DFT results

## periclase (MgO), C atom occupying a Mg lattice site, charge state +2, off-center C, free-carrier scattering neglected, defect concentration 1×10²⁰ cm⁻³
PBEsol (partly with r²SCAN force constants) + T-matrix and Boltzmann transport results
remark: the same calculation in r2SCAN missed its lab check on dopants that give free carriers; the defect's scattering is probably a little low
LTC at room temperature with the defect modelled solely by changes in interatomic force constants: 34.9 W m⁻¹ K⁻¹

## 4H-SiC, Nb atom occupying a Si lattice site, 1×10²⁰ cm⁻³ defects of charge +1 on quasi-cubic Si sites of the 4H lattice, mean over crystal directions, ignoring scattering by free carriers
r²SCAN + T-matrix and Boltzmann transport results
remark: this method missed its lab check on dopants that give free carriers; the defect's scattering is probably a little low
LTC at room temperature with the defect modelled solely by changes in interatomic force constants: 266 W m⁻¹ K⁻¹

## cubic C (Fd-3m, #227), substitutional Sb, net charge +1 per defect, number density 1 x 10^20/cm^3, scattering by free charge carriers excluded
PBEsol (partly with r²SCAN force constants) + T-matrix and Boltzmann transport results
remark: the same calculation in r2SCAN missed its lab check on dopants that give free carriers; from a small supercell, whose images affect the defect strongly
phonon thermal conductivity k<sub>ph</sub> at room temperature for a Casimir length of 20 nm: 63.3 W m⁻¹ K⁻¹
phonon thermal conductivity k<sub>ph</sub> at room temperature for a Casimir length of 100 nm: 167 W m⁻¹ K⁻¹
phonon thermal conductivity k<sub>ph</sub> at room temperature for a Casimir length of 1000 nm: 296 W m⁻¹ K⁻¹

## cubic BAs, interstitial Zn atom, net charge +2 per defect, number density 1 x 10^20/cm^3, scattering by free charge carriers excluded
PBEsol (partly with r²SCAN force constants) + T-matrix and Boltzmann transport results
remark: the same calculation in r2SCAN missed its lab check on dopants that give free carriers
phonon thermal conductivity k<sub>ph</sub> at room temperature for a Casimir length of 20 nm: 16.3 W m⁻¹ K⁻¹
phonon thermal conductivity k<sub>ph</sub> at room temperature for a Casimir length of 100 nm: 37.5 W m⁻¹ K⁻¹
phonon thermal conductivity k<sub>ph</sub> at room temperature for a Casimir length of 1000 nm: 68.7 W m⁻¹ K⁻¹

## Ge-I, interstitial Au atom, net charge +1 per defect, number density 1 x 10^20/cm^3, scattering by free charge carriers excluded
HSE06 (partly with r²SCAN force constants) + T-matrix and Boltzmann transport results
remark: the same calculation in r2SCAN missed its lab check on dopants that give free carriers; rough, as an atom is too loosely held to be harmonic
phonon thermal conductivity at room temperature including only the defect's force-constant perturbation and not its mass: 38.3 W m⁻¹ K⁻¹

## wurtzite AlN, vanadium atom occupying an Al lattice site, direction-averaged, defect charge +2, carrier-phonon scattering not included
r²SCAN + T-matrix and Boltzmann transport results
remark: this method missed its lab check on dopants that give free carriers; the defect's scattering is probably a little low
κ<sub>L</sub> at room temperature with 1 × 10¹⁷ defects/cm³: 344 W m⁻¹ K⁻¹
lattice thermal conductivity (LTC) with 1 × 10^18 defects/cm^3 at room temperature: 342 W m⁻¹ K⁻¹
lattice thermal conductivity at room temperature for a defect concentration of 1 × 10¹⁹ cm⁻³: 319 W m⁻¹ K⁻¹
lattice thermal conductivity at room temperature for a defect concentration of 1 × 10²⁰ cm⁻³: 213 W m⁻¹ K⁻¹
κ<sub>L</sub> at room temperature with 1 × 10²¹ defects/cm³: 87.4 W m⁻¹ K⁻¹

## c-In<sub>2</sub>O<sub>3</sub>, interstitial Cu atom, net charge +1 per defect, number density 1 x 10^20/cm^3, scattering by free charge carriers excluded
PBEsol (partly with r²SCAN force constants) + T-matrix and Boltzmann transport results
remark: the same calculation in r2SCAN missed its lab check on dopants that give free carriers; the defect's scattering is probably a little low; rough, as an atom is too loosely held to be harmonic
phonon thermal conductivity at room temperature including only the defect's force-constant perturbation and not its mass: 6.49 W m⁻¹ K⁻¹

## α-Al2O3 (R-3c), Mo on Al's site, charge +3, no free-carrier scattering, 1e20 defects/cm³, averaged over directions
r²SCAN + T-matrix and Boltzmann transport results
remark: this method missed its lab check on dopants that give free carriers; the defect's scattering is probably a little low; may not be converged in the phonon mesh
LTC at room temperature with the defect modelled solely by changes in interatomic force constants: 30.2 W m⁻¹ K⁻¹

## alpha-BeO, Si atom occupying a Be lattice site, q = +2, defect density 1×10²⁰ cm⁻³, without phonon-carrier scattering, orientational average
PBEsol (partly with r²SCAN force constants) + T-matrix and Boltzmann transport results
remark: the same calculation in r2SCAN missed its lab check on dopants that give free carriers; the defect's scattering is probably a little low; the force constants are rough
LTC at room temperature with the defect modelled solely by changes in interatomic force constants: 251 W m⁻¹ K⁻¹

## monoclinic HfO<sub>2</sub> (P2<sub>1</sub>/c, #14), Sn atom occupying a Hf lattice site, 1 × 10²⁰ defects per cm³ in the -2 charge state, phonon-carrier scattering not included, axes chosen so that a < b < c
r²SCAN + T-matrix and Boltzmann transport results
remark: this method missed its lab check on dopants that give free carriers; the defect's scattering is probably a little low; the host's anharmonic force constants fit less well than usual
a-axis phonon thermal conductivity at room temperature: 11.0 W m⁻¹ K⁻¹
κ<sub>ph</sub> (∥ b, T = 300 K): 12.2 W m⁻¹ K⁻¹
lattice thermal conductivity κ<sub>L</sub> along c* at room temperature: 9.27 W m⁻¹ K⁻¹

## wurtzite ZnO, As atom occupying an O lattice site, q = -1, defect density 1×10²⁰ cm⁻³, without phonon-carrier scattering, orientational average
PBEsol (partly with r²SCAN force constants) + T-matrix and Boltzmann transport results
remark: the same calculation in r2SCAN missed its lab check on dopants that give free carriers; the defect's scattering is probably a little low
phonon thermal conductivity k<sub>ph</sub> at room temperature for a Casimir length of 20 nm: 8.12 W m⁻¹ K⁻¹
phonon thermal conductivity k<sub>ph</sub> at room temperature for a Casimir length of 100 nm: 13.6 W m⁻¹ K⁻¹
phonon thermal conductivity k<sub>ph</sub> at room temperature for a Casimir length of 1000 nm: 19.5 W m⁻¹ K⁻¹

## ZnInGaO4 (R3m), vacancy on O's site, ordered model, (1 Ga + 3 In)-coordinated O site, neutral, 1e20 defects/cm³, averaged over directions
HSE06 (partly with r²SCAN force constants) + T-matrix and Boltzmann transport results
remark: the same calculation in r2SCAN missed its lab check; the real, disordered material conducts heat much less well; a lower structure may have been missed; this charge state may not be the stable one
phonon thermal conductivity k<sub>ph</sub> at room temperature for a Casimir length of 20 nm: 4.91 W m⁻¹ K⁻¹
phonon thermal conductivity k<sub>ph</sub> at room temperature for a Casimir length of 100 nm: 7.82 W m⁻¹ K⁻¹
phonon thermal conductivity k<sub>ph</sub> at room temperature for a Casimir length of 1000 nm: 12.4 W m⁻¹ K⁻¹

## alpha-GaN, interstitial Al atom, net charge +3 per defect, number density 1 x 10^20/cm^3, scattering by free charge carriers excluded
HSE06 (partly with r²SCAN force constants) + T-matrix and Boltzmann transport results
remark: the same calculation in r2SCAN missed its lab check on dopants that give free carriers; the defect's scattering is probably a little low
300 K lattice thermal conductivity k<sub>⊥c</sub>: 79.4 W m⁻¹ K⁻¹
κ<sub>L</sub> ∥ c at room temperature: 75.7 W m⁻¹ K⁻¹

## zinc-blende AlAs (F-43m), Ru on Al's site, charge +1, no free-carrier scattering, 1e20 defects/cm³
PBEsol (partly with r²SCAN force constants) + T-matrix and Boltzmann transport results
remark: the same calculation in r2SCAN missed its lab check on dopants that give free carriers; the defect's scattering is probably a little low
LTC at room temperature with the defect modelled solely by changes in interatomic force constants: 53.7 W m⁻¹ K⁻¹

## diamond cubic Si, substitutional Zr, charge-neutral defect, Zr displaced from the lattice site after relaxation
PBEsol (partly with r²SCAN force constants) + T-matrix and Boltzmann transport results
remark: the same calculation in r2SCAN missed its lab check; rough, as it's largely extrapolated to long waves; from a small supercell, whose images affect the defect strongly
κ<sub>L</sub> at room temperature with 1 × 10²¹ defects/cm³: 18.6 W m⁻¹ K⁻¹

## rutile SnO2 (P42/mnm), F on O's site, charge +1, no free-carrier scattering, 1e20 defects/cm³, averaged over directions
HSE06 (partly with r²SCAN force constants) + T-matrix and Boltzmann transport results
remark: the same calculation in r2SCAN missed its lab check on dopants that give free carriers; the defect's scattering is probably a little low
phonon thermal conductivity k<sub>ph</sub> at room temperature for a Casimir length of 20 nm: 11.5 W m⁻¹ K⁻¹
phonon thermal conductivity k<sub>ph</sub> at room temperature for a Casimir length of 100 nm: 21.8 W m⁻¹ K⁻¹
phonon thermal conductivity k<sub>ph</sub> at room temperature for a Casimir length of 1000 nm: 34.5 W m⁻¹ K⁻¹